Crystal & System & Functional & Remark & Result \\
\hline
single Br_Si defect 2.5 Å beneath the Si-terminated t-WSi₂(112) surface & - & BEEF-vdW on rescaled rev-vdW-DF2 geometries & the same calculation in rev-vdW-DF2 missed its lab check on pure metals; metastable, as a structure with a displaced host atom lies lower & reaction energy for substituting Br for Si, consuming HBr(g) and yielding ½ H₂(g) and Si(s) 4.27 eV; E_seg (vs. equivalent site 4.4 Å deep, negative when this site is preferred) -0.14 eV \\
Ru_Si in NbSi₂(10-12) (Si-terminated, top-plane site) & off-site relaxation of Ru & BEEF-vdW on rescaled rev-vdW-DF2 geometries & the same calculation in rev-vdW-DF2 missed its lab check on pure metals & substitutional formation energy E_form (Ru supplied by solid ruthenium, Si removed to solid silicon) 1.69 eV; E_seg (vs. equivalent site 4.1 Å deep, negative when this site is preferred) -0.15 eV \\
Cu in place of one Ta atom 3.7 Å below the N-terminated ε-TaN(10-11) surface & - & BEEF-vdW on rescaled rev-vdW-DF2 geometries & the same calculation in rev-vdW-DF2 missed its lab check on pure metals & substitutional formation energy E_form (Cu supplied by solid copper, Ta removed to solid tantalum) 4.17 eV \\
Si in place of one Mo atom 2.3 Å below the Mo/Si-terminated tetragonal MoSi2(110) surface & off-site relaxation of Si & RPBE on rescaled rev-vdW-DF2 geometries & the same calculation in rev-vdW-DF2 missed its lab check on pure metals; metastable, as a structure with a displaced host atom lies lower & substitutional formation energy E_form (Si supplied by solid silicon, Mo removed to solid molybdenum) 3.57 eV; E_seg (vs. equivalent site 4.6 Å deep, negative when this site is preferred) -0.89 eV \\
Sn substituting for one Si atom at a depth of 4.4 Å in Si-terminated C54 TiSi₂(111) & cell edges a₀ < b₀ < c₀ & r²SCAN+rVV10 on rescaled rev-vdW-DF2 geometries & the same calculation in rev-vdW-DF2 missed its lab check on pure metals; the clean surface is partly reconstructed & impurity formation energy E_form for Sn in place of Si, relative to the elemental solids α-Sn and Si 1.35 eV \\
substitutional Si at a lattice site 4.5 Å below the stepped Rh(211) surface & - & RPBE on rescaled rev-vdW-DF2 geometries & the same calculation in rev-vdW-DF2 missed its lab check on pure metals & substitutional formation energy E_form (Si supplied by solid silicon, Rh removed to solid rhodium) -1.13 eV \\
Al-terminated Al₃Ti(110) slab with Zn substituted at one Al site 4.0 Å below the surface & - & r²SCAN+rVV10 on rescaled rev-vdW-DF2 geometries & the same calculation in rev-vdW-DF2 missed its lab check on pure metals & substitutional formation energy E_form (Zn supplied by solid zinc, Al removed to solid aluminum) 0.60 eV \\
platinum replacing one host atom in the outermost plane of the niobium (110) surface & - & RPBE on rescaled rev-vdW-DF2 geometries & the same calculation in rev-vdW-DF2 missed its lab check on pure metals & substitutional formation energy E_form (Pt supplied by solid platinum, Nb removed to solid niobium) -1.83 eV; E_seg (vs. equivalent site 4.6 Å deep, negative when this site is preferred) 0.02 eV \\
Ti in place of one Pd atom 3.9 Å below the Pd(100) surface & - & rev-vdW-DF2 & this method missed its lab check on pure metals & substitutional formation energy E_form (Ti supplied by solid titanium, Pd removed to solid palladium) -3.36 eV \\
molybdenum substituting for a single rhodium atom 3.3 Å beneath the silicon-terminated (011) surface of RhSi in the MnP structure & axes chosen so that b < a < c & rev-vdW-DF2 & this method missed its lab check on pure metals & substitutional formation energy E_form (Mo supplied by solid molybdenum, Rh removed to solid rhodium) 1.92 eV \\
Ga-doped Ir(100) (one substitutional dopant, site 3.8 Å below the surface) & - & r²SCAN+rVV10 on rescaled rev-vdW-DF2 geometries & the same calculation in rev-vdW-DF2 missed its lab check on pure metals; the real surface reconstructs, unlike this one & ΔE_sub (Ga from GaH₃(g) − 3/2 H₂(g), Ir to Ir(s)) -1.93 eV \\
Si-terminated TaSi₂(10-12) slab with O substituted at one Si site 1.9 Å below the surface & off-site relaxation of O & rev-vdW-DF2 & this method missed its lab check on pure metals & O_Si defect formation energy with chemical potentials from gas-phase H₂O minus H₂ for O and the elemental solid for Si 1.33 eV; E_seg (vs. equivalent site 4.2 Å deep, negative when this site is preferred) -1.26 eV \\
substitutional Sb at the Si site 3.0 Å below the Co/Si-terminated CoSi(100) surface & - & rev-vdW-DF2 & this method missed its lab check on pure metals; the clean slab may be magnetic & ΔE_sub (Sb from SbH₃(g) − 3/2 H₂(g), Si to Si(s)) 1.03 eV \\
Ag in place of one Si atom 5.1 Å below the Si-terminated PtSi(011) surface & axes b < a < c & r²SCAN+rVV10 on rescaled rev-vdW-DF2 geometries & the same calculation in rev-vdW-DF2 missed its lab check on pure metals & substitutional formation energy E_form (Ag supplied by solid silver, Si removed to solid silicon) 1.20 eV \\
one hafnium atom replacing silicon 2.1 Å into CsCl-type RuSi from the (110) facet terminated by ruthenium and silicon & - & r²SCAN+rVV10 on rescaled rev-vdW-DF2 geometries & the same calculation in rev-vdW-DF2 missed its lab check on pure metals & substitutional formation energy E_form (Hf supplied by solid hafnium, Si removed to solid silicon) -0.59 eV; E_seg (vs. equivalent site 4.2 Å deep, negative when this site is preferred) -0.14 eV \\
F-doped ferromagnetic Co(0001) (one Co site substituted, 1.9 Å below the surface) & - & rev-vdW-DF2 & this method missed its lab check on pure metals & E_sub (F from HF(g) − ½ H₂(g), Co to FM bulk Co) 3.28 eV; E_seg (vs. equivalent site 4.0 Å deep, negative when this site is preferred) 0.04 eV \\